Calculated properties

We ran PBEsol on LuCuHgAs2 in P3m1 and found that its lowest zone-center optical phonon frequency (negative if imaginary) is 45.96 cm^-1. When rhombohedral Zr2V2C3N in R-3m, no. 166 is calculated with PET-MAD-S 1.6 (machine-learned potential), the lowest zone-center optical phonon frequency (negative if imaginary) is 124.7 cm^-1. When ZrTi2Nb6 in C2/m is calculated with PET-OMat-S (machine-learned potential), the lowest zone-center optical phonon frequency (negative if imaginary) is 83.55 cm^-1. When MgTaAg6 in P4/mmm is calculated with PBEsol, the lowest zone-center optical phonon frequency (negative if imaginary) is 76.74 cm^-1. When tetragonal ScZrBi in P4/nmm, no. 129 is calculated with PET-OMat-S (machine-learned potential), the lowest zone-center optical phonon frequency (negative if imaginary) is 58.05 cm^-1. We ran HSE06 on orthorhombic ScAgAlSn in Pmmm, no. 47 and found that its lowest zone-center optical phonon frequency (negative if imaginary) is 64.68 cm^-1. When cubic Ni3Ag in Pm-3m, no. 221 is calculated with PET-OMat-S (machine-learned potential), the lowest zone-center optical phonon frequency (negative if imaginary) is 135.2 cm^-1. We ran SevenNet-l3i5 (machine-learned potential) on tetragonal In2TiFCl4 in P4/mmm, no. 123 and found that its lowest zone-center optical phonon frequency (negative if imaginary) is 29.28 cm^-1. We ran HSE06 on Sc2CuIn3 in P3m1 and found that its lowest zone-center optical phonon frequency (negative if imaginary) is 82.99 cm^-1. We ran SevenNet-l3i5 (machine-learned potential) on tetragonal Ba2PbGeO6 in P4/mmm, no. 123 and found that its lowest zone-center optical phonon frequency (negative if imaginary) is -230.0 cm^-1. When orthorhombic Mn3Ir2PdNi6 in Pmm2, no. 25 is calculated with PET-OMat-S (machine-learned potential), the lowest zone-center optical phonon frequency (negative if imaginary) is 87.64 cm^-1. When InGa3P2Sb2 in Cmm2 is calculated with SG4, the lowest zone-center optical phonon frequency (negative if imaginary) is 47.98 cm^-1. In the lab, unstrained HfSiO4 (phase not stated) shows an electronic permittivity of 3.8. We ran r²SCAN on cubic HfSiO4 (hafnium silicate) in F-43m, no. 216 (+2.4% uniaxial deformation along [110]) and found that its lowest zone-center optical phonon frequency (negative if imaginary) is 42.21 cm^-1, its direction-averaged optical dielectric constant is 2.158 and its polarization-averaged long-wavelength refractive index is 1.469. We ran PBEsol on orthorhombic Ta2Mn2FeAl in Cmcm, no. 63 and found that its lowest zone-center optical phonon frequency (negative if imaginary) is 73.68 cm^-1. We ran r²SCAN+D3(BJ) on orthorhombic C13H9NSe in P2_12_12_1, no. 19 and found that its lowest zone-center optical phonon frequency (negative if imaginary) is 19.53 cm^-1. We ran MACE-MPA-0+D3(BJ) (machine-learned potential) on orthorhombic C3H5N3O8 in Cmc2_1, no. 36 (at 2 GPa) (remark: doubtful: it relaxed to a cell whose proportions differ from the given one's by over 8%) and found that its lowest zone-center optical phonon frequency (negative if imaginary) is -58.02 cm^-1. When cubic Sr2BiTaO6 in Fm-3m, no. 225 is calculated with MACE-MPA-0 (machine-learned potential), the lowest zone-center optical phonon frequency (negative if imaginary) is -205.0 cm^-1. We ran PET-OMAD-S (machine-learned potential) on monoclinic ordered LiInTe1.5S0.5 in C2, no. 5 and found that its lowest zone-center optical phonon frequency (negative if imaginary) is 48.51 cm^-1. When orthorhombic TiNiSi2 in Pmmm, no. 47 (cell parameters taken from TiPtSi2) is calculated with PET-OMat-S (machine-learned potential) (remark: doubtful: it relaxed to a cell whose proportions differ from the given one's by over 8%), the lowest zone-center optical phonon frequency (negative if imaginary) is -83.33 cm^-1. We ran EAM (force field) on monoclinic Mo7Ni in P2/m, no. 10 and found that its lowest zone-center optical phonon frequency (negative if imaginary) is 102.1 cm^-1. We ran PET-OMat-S (machine-learned potential) on orthorhombic TiRu6Al in Pmm2, no. 25 and found that its lowest zone-center optical phonon frequency (negative if imaginary) is 89.56 cm^-1. When C6H6IP in P21/m is calculated with PET-MAD-S 1.6+D3(BJ) (machine-learned potential), the lowest zone-center optical phonon frequency (negative if imaginary) is 21.98 cm^-1. We ran MACE-MPA-0 (machine-learned potential) on tetragonal Zn2SeO in P-4m2, no. 115 and found that its lowest zone-center optical phonon frequency (negative if imaginary) is 50.36 cm^-1. When TaAl2O4 in Imma is calculated with SevenNet-0 (machine-learned potential), the lowest zone-center optical phonon frequency (negative if imaginary) is -35.40 cm^-1.